Simulation summary

MgNaKGeO4 in Pca21, No. 29 was studied in HSE, where its calculated band gap equals 5.37 eV.

Within AMSET without the carriers' screening of phonons (r2SCAN's bands fitted to HSE06's, with spin-orbit coupling), CuPt-ordered Ga2AsP is found to have a share of polar phonons in the pure crystal's scattering of holes at 900 K of 84 %, a ratio of the best axis's peak power factor with holes at 900 K by AMSET to the worst axis's at that doping of 1.2, a peak power factor with holes at 900 K by AMSET along the best axis of 54.0 μW/(cm K²), a conductivity with 10¹⁹ holes per cm³ at 900 K by AMSET of 69 S/cm and a mobility with 10¹⁹ holes per cm³ at 900 K by AMSET of 43 cm²/(V s).

Nb3MnS6 in P6322, No. 182 was studied in r²SCAN, where its contrast of the reflectance between polarisations at 633 nm equals 12 points, its mean ε2 of the transitions between bands from 800 to 2500 nm equals 1.6, its mean absorption of a small sphere in water from 700 to 1350 nm equals 1.4 μm² per μm³ and its mean absorption of a small sphere in water from 400 to 700 nm equals 8.2 μm² per μm³.

Within r2SCANh, CrWO4 in Cmmm is found to have a net magnetic moment of 0.00 μB/atom.

Within r2SCAN+U, LiCr(TeO3)2 in P3 is found to have a largest longitudinal piezoelectric stress coefficient of 1.48 C/m², a largest longitudinal piezoelectric strain coefficient of 23.2 pC/N, a largest piezoelectric shear coefficient of 48.3 pC/N, a hydrostatic piezoelectric coefficient of 19.7 pC/N, a least principal strain coefficient in a field along the polar axis of 4.8 pC/N and a largest transverse coefficient e31,f of a clamped film of 0.91 C/m².

A (041)-oriented surface of Pd2Na4O in C2/c, No. 15 was studied in GGA-PBEsol, where its surface energy equals 0.46 J/m2.

MnPd2F6 in C2/m was studied in r2SCANh, where its net magnetic moment equals 0.00 μB/atom.

Within r²SCAN, the (211) surface of Li2Rh3Si5 in Ibam is found to have a work function of 4.44 eV.